Within r2SCAN + transition-state theory with a kT/h prefactor, a near-interface V_O at Si(001)/SiO2, interface model 2 (1.4 Å into the Si from interface 1, total charge 0, reaction: Si-Si + H2 → Si-H + H-Si) (remark: one path at one site in one model; may include a change elsewhere in the stack; the reactants have a lower arrangement; not checked against measurements) is found to have a log10 of the ZPE-corrected forward rate constant in s⁻¹ at 125 °C of -13.0 and a log10 of the ZPE-corrected forward rate constant in s⁻¹ at 400 °C of -2.2.

the breakup of the free GeH(CF3)⁻ ion into separated GeH and CF3⁻ fragments was studied in ωB97M-V//ωB97X-D3(BJ) (remark: not checked against measurements), where its reaction energy for dissociation at 0 K equals 2.57 eV.

Al in place of one Ni atom in the top plane of the ferromagnetic Ni(100) surface was studied in BEEF-vdW on rescaled rev-vdW-DF2 geometries (remark: the same calculation in rev-vdW-DF2 missed its lab check on pure metals), where its incorporation energy of Al in place of Ni with respect to crystalline Al and ferromagnetic crystalline Ni equals -1.56 eV and its segregation energy E_seg with respect to the same type of site at a depth of 5.2 Å (negative if this site is favoured) equals 0.00 eV.

An O atom (bonded to 2 Ga and 1 Zn at 1.81 to 1.97 Å) in low-density non-crystalline InGaZnO4 (mass density 4.75 g/cm³) (sample 7, generated by quenching, no defect introduced) was studied in LAK on r2SCAN geometries (remark: such values missed their lab check; a learned potential made the glass), where its ¹⁷O quadrupole coupling constant (C_Q) equals 4.27 MHz.

Within ωB97M-V//ωB97X-D3(BJ), the gas-phase dissociation InMe2Br⁻ → InMeBr⁻ + CH3 (remark: not checked against measurements) is found to have a reaction energy for dissociation at 0 K of 1.40 eV.

Within r2SCAN+rVV10, N-for-Se substitution in a freestanding 1T-phase HfSe2 monolayer (remark: a shallow level, mostly set by the cell's size; depends on the cell's size; such values missed their lab check) is found to have an acceptor ionization energy (0/-) of 0.16 eV, a (0/-) acceptor level below the conduction band of 0.79 eV and a vacuum-referenced (0/-1) charge transition level of -5.74 eV.

Within HSE06 hybrid DFT, O_i defect in amorphous In-Ga-Zn oxide, cation ratio In:Ga:Zn = 2:3:1 (site hosting a peroxide anion at net defect charge 0, cation–O distances 2.13 and 2.19 Å (both In) for one atom, 2.00 Å (Ga) and 2.01 Å (Zn) for the other) (remark: a learned potential made the glass; not checked against measurements, and a related check on crystals missed; a single hole may be bound too weakly; one site in one model) is found to have a (0/-) acceptor level below the conduction band of 0.07 eV, a (-/2-) double acceptor level below the conduction band of 1.61 eV, an acceptor ionization energy (0/-) of 2.60 eV and a (-/2-) double acceptor level above the valence band of 1.06 eV.

ZrCp(NMe2)3 adsorbed on Si0.5Ge0.5(100)-(2×1), with one Cl on each dimer atom (molecularly adsorbed at 0.82 per nm²) was studied in HSE06-D3//r2SCAN+rVV10 (remark: not checked against measurements; the gap nearly closes, so it's sensitive to the cell and method; one random arrangement of the alloy), where its ΔE_ads (negative means binding) equals -0.68 eV.

Bi on In's site in bixbyite In2O3 [Ia-3] (on the In site with 6 O neighbours at a mean 2.19 Å, net spin 0 μB at charge +2 and 1 μB at charge +1, in a metastable form at charge +2) was studied in r2SCAN meta-GGA (remark: such values missed their lab check), where its E(q = +2, Req of q = +1) − E(q = +2, Req of q = +2) equals 0.80 eV, its dimensionless Huang–Rhys coupling constant S for the defect relaxing in charge state +2 from its charge +1 geometry equals 15, its effective vibrational quantum ħΩ at charge +2 along the generalized coordinate Q between charge states +2 and +1 equals 51 meV and its effective vibrational quantum ħΩ at charge +1 along the generalized coordinate Q between charge states +2 and +1 equals 46 meV.

the gas-phase reaction Sn(NMe2)4 + H2O → Sn(NMe2)3(OH) + HNMe2 was studied in r2SCAN-D4//PBE0-D3(BJ) (remark: not checked against measurements; the reactants first form a complex; the barrier from the reactants' complex may be much higher), where its enthalpy of activation at 298 K (one step, relative to separated reactants) equals -20.3 kJ/mol.

Within r2SCAN+rVV10, the etch step (*NH)SiF3 + HF(g) + H2O(g) → *NH2 + H2O(g) + SiF4(g) (HF breaking the last Si-N back bond, with H2O as the proton's relay) on α-cristobalite SiO2(101) at a single-silanol coverage of 4.9 groups/nm² (A_cell = 1.63 nm²) is found to have a highest occupied level of the slab relative to the vacuum level before reaction of -7.82 eV, a vacuum-aligned LUMO level of the starting slab of -1.64 eV, a vacuum-aligned highest occupied level of the product slab, free of gaseous products of -7.46 eV and a lowest unoccupied orbital energy ε_LUMO of the slab relative to E_vac (post-step, any volatile product removed) of -1.42 eV.

Within rev-vdW-DF2, the loss of one H atom from adsorbed CH3NCH2 to the Mo(111) surface, leaving CH3NCH* and H* is found to have a C-H bond length in the transition state (breaking bond) of 1.62 Å, an imaginary frequency of the transition state (magnitude, rigid slab) of 991 cm-1, a Bader charge on the adsorbate in the transition state (net) of -0.92 e and a zero-point vibrational energy correction to the forward reaction barrier of -0.15 eV.

Within RPBE//rev-vdW-DF2, the reaction Ir(acac)(CO)2* + O* → Ir(acac)(CO)* + CO2* on Ir(211) (acac: acetylacetonate) (remark: this method puts whole depositions too far uphill) is found to have a reaction energy at infinite separation of the adsorbed species of 0.54 eV.

the gas-phase dissociative electron attachment e⁻ + TiCl3(NHtBu) → TiCl3⁻ + NHtBu was studied in r2SCAN-D4//ωB97X-D3(BJ) (remark: not checked against measurements), where its 0 K thermochemical threshold energy equals 1.59 eV.

Within ωB97M-V//ωB97X-D3(BJ), the gas-phase dissociation TiHCl → TiCl + H (remark: not checked against measurements) is found to have a bond dissociation energy at 0 K of 2.85 eV.

Within r2SCAN with HSE06 band edges, B in an interstitial position (B(i)) in YAl3N4 [Cm] (atomically ordered alloy) (remark: a lower state may be missing; a charge may not be stable; the host's gap may be too narrow) is found to have a (+/0) donor level above the valence band of 3.10 eV, a donor ionization energy (+/0) of 0.60 eV, an acceptor ionization energy (0/-) of 3.27 eV and a (0/-) acceptor level below the conduction band of 0.44 eV.

One impact of a neutral 25 eV Ar atom on Si(100)-(2×1), with one F on each dimer atom (incident along the normal, on a line that passes 1.31 Å from Si 2.5 Å below the top and 0.63 Å from Si 3.9 Å below the top, slab at 0 K, at the moment of the greatest force on the projectile) was studied in PBEsol on r2SCAN geometries (remark: not checked against measurements; one trajectory, not a mean), where its potential energy change ΔE_pot from the resting slab and far-off projectile equals 9.19 eV.

one H2 molecule on free-standing monolayer 1H-MoS2 with two S vacancies, one in each face and as close as they can be was studied in rev-vdW-DF2 on r2SCAN+rVV10 geometries (remark: r2SCAN+rVV10 missed its lab check on the few such cases measured; one such state, which may not be the lowest), where its energy relative to the free gas (dissociated and chemisorbed) equals -0.61 eV.

Fe on the Ti site (Fe(Ti)) in rutile TiO2 [P4_2/mnm] (charge +2, spin 2, about Cs symmetry, nucleus: O with 1 Fe at 1.76 Å and 2 Ti at 2.08 to 2.18 Å, 1.76 Å from the atom with the most spin, mean of 2 alike) was studied in HSE06 hybrid DFT, where its ¹⁷O A-tensor eigenvalue of smallest magnitude equals -3.76 MHz, its ¹⁷O principal hyperfine coupling constant (middle by magnitude) equals 9.48 MHz, its largest-magnitude principal value of the ¹⁷O hyperfine tensor equals -30.1 MHz and its core contribution to the ¹⁷O Fermi contact term equals 8.94 MHz.

Within rev-vdW-DF2, solid Cu2(C6H10)2(C2O4) (C6H10 has SMILES CCC#CCC, C2O4 has SMILES O=C([O-])C(=O)[O-]) (molecular crystal, SG P21/c, 2 f.u./primitive cell) is found to have a dens. of 1.683 g/cm³, a lattice constant along the unique axis of 5.539 Å and a frequency of the lowest optical mode at the Γ point of 38 cm-1.

Zr substitution at W paired with a neighbouring H adatom, free-standing 2D 2H-WS2 was studied in r2SCAN+rVV10 (remark: the same atoms are lower as another defect; not checked against measurements), where its formation energy when neutral (from hcp Zr, H2 gas and bcc W) equals -0.34 eV.

Within scalar-relativistic r2SCAN, a two-atom system of uncharged Ne and Re in free space (lowest of the calculated electronic states) is found to have an energy gap between the two lowest electronic configurations found at 1.3 Å of 0.71 eV, an energy gap between the two lowest electronic configurations found at 1.4 Å of 0.73 eV, an energy gap between the two lowest electronic configurations found at 1.5 Å of 0.62 eV, an energy gap between the two lowest electronic configurations found at 1.6 Å of 0.16 eV and an energy gap between the two lowest electronic configurations found at 1.8 Å of 0.81 eV.

a polar o-phase (Pca21) HfO2 (011) film with 8 layers of metal ions and vacuum on both sides (polar c axis, F⁻ adsorption on the positive face and F-for-O substitution on the negative face, 2 of each per 37 Å² surface cell) was studied in r2SCAN+rVV10 (remark: not checked against measurements; it may have no barrier to the lower form; only metastable; the k-mesh can miss a band edge), where its bulk-based EA of the positively polarized surface equals 1.29 eV and its Eea relative to the bulk conduction-band edge (negatively polarised face) equals 0.93 eV.

Within DFT-LDA, Ge-doped wurtzite GaN with Ge on 12.5% of cation sites and charge-compensating vacancies on 4.17% of cation sites (cell and ions relaxed to zero stress, single Ga40Ge6N48 SQS cell) (remark: not checked against measurements) is found to have an a lattice parameter of 3.150 Å and a c-axis lattice parameter of 5.127 Å.

Within transition-state theory on r2SCAN+rVV10, the reaction AlMe2(OiPr) → AlMe(OiPr)* + Me* (AlMe2(OiPr) = isopropoxodimethylaluminium) on Cu2O(100) surface bearing 5.6 bridging OH groups per nm², representing the native oxide of copper (surface cell area 1.43 nm², p = 10 Pa) (remark: this method missed its lab check on sticking probabilities; includes a rearrangement of the surface; the product can fall back, so it assumes a further step that takes 1 s; with estimated vibrations) is found to have a common logarithm of the net per-site reaction rate in s⁻¹ at 150 °C, competition from other reactions ignored of -1.6, a common logarithm of the net per-site reaction rate in s⁻¹ at 250 °C, competition from other reactions ignored of -1.2, a common logarithm of the net per-site reaction rate in s⁻¹ at 350 °C, competition from other reactions ignored of -2.1 and a common logarithm of the net per-site reaction rate in s⁻¹ at 450 °C, competition from other reactions ignored of -3.9.

Within rev-vdW-DF2//r2SCAN+rVV10, HCl on an initially clean (100) surface of NiO (coverage 0.73 per nm², reacted: split into Cl (on Ni) and H (on O), 1 Cl-H bond opened) (remark: not checked against measurements; no Hubbard U) is found to have a reactive chemisorption energy, gas-phase reference (negative = exothermic) of -1.10 eV.

Within transition-state theory on rev-vdW-DF2//r2SCAN+rVV10, the etch step CHF3(g) → CHF2 (on 2 Ru) + F (on 1 Al and 1 Ru) (CHF3 breaking its C-F bond) on (110)-oriented RuAl with a clean surface (1.00 nm² slab cell) (remark: not checked against measurements; a lower path may exist; its electronic state is in doubt; r2SCAN+rVV10's magnetism here may be an artefact) is found to have a log10 of the reaction rate per free site (s⁻¹) from the gas at 1 Torr and 25 °C of -13.9, a log10 of the reaction rate per free site (s⁻¹) from the gas at 1 Torr and 250 °C of -6.4, a log10 of the reaction rate per free site (s⁻¹) from the gas at 1 Torr and 600 °C of -2.1, a common logarithm of the elementary-step rate constant in s⁻¹ at 25 °C, referenced to the adsorbed state of -6.7 and a common logarithm of the elementary-step rate constant in s⁻¹ at 250 °C, referenced to the adsorbed state of 1.9.

Randomly distributed Ti vacancies in TiSi [Pnma] (Ti-site fraction 24%, overall site fraction 12.0/100) was studied in GGA-PBEsol, where its atomic RMSD from ideal lattice sites equals 0.17 Å and its largest principal strain against the perfect crystal at equal volume (in any cell, uncertain by up to 2 points) equals 1.4 %.

Within DFT-LDA, wurtzite ZnO doped with 25% Ca on the cation sites ((0001) thin film under -1% biaxial strain, one quasirandom Zn36Ca12O48 supercell, monodomain state) (remark: the same calculation in r2SCAN+rVV10 missed its lab check) is found to have an effective d33 of a film clamped by its substrate, along the film normal of 10.17 pm/V.

Within LAK on r2SCAN geometries, a Ga atom (bonded to 5 O; 3.61 Å from the defect) at an O vacancy holding two H (charge 0; as two H on metals; the missing O was bonded to 1 In and 2 Ga; nearest metals Ga at 1.8 Å, In at 2.1 Å, Ga at 2.9 Å, Ga at 3.0 Å and Ga at 3.3 Å) in a-In-Ga-O (cation ratio In:Ga = 1:1) (remark: such values missed their lab check; a learned potential made the glass; includes a lasting rearrangement of the glass) is found to have a ⁷¹Ga QCC (C_Q) of -10.1 MHz.

the reaction Rh(C2H4)2(acac)* → Rh(CH3C(O)CHC(CH2)O)(C2H4)2* + H* on Rh(111) precovered with 23.5 B per nm² (1.57 nm² cell, acac: acetylacetonate) was studied in RPBE//rev-vdW-DF2 (remark: the layer has a lower arrangement that the search missed; the search may have missed a lower arrangement of the layer), where its energy of the activated complex relative to the reactant in the gas phase equals 1.29 eV.

An In atom (bonded to 5 O and 1 H; to 6 O without the defect; 1.79 Å from the defect) at an O vacancy holding one H (charge -1; as H on metal; the missing O was bonded to 2 In and 1 Ga; nearest metals Ga at 1.5 Å, In at 2.0 Å, In at 2.4 Å, Ga at 3.0 Å and Ga at 3.4 Å) in a-In-Ga-O (cation ratio In:Ga = 1:2) was studied in HSE06 on r2SCAN geometries (remark: such values missed their lab check, which had only other elements; a learned potential made the glass; metals trap two of the electrons, and in HSE06 such forms are almost never as stable as charge +1), where its C_Q(¹¹⁵In) equals -335 MHz.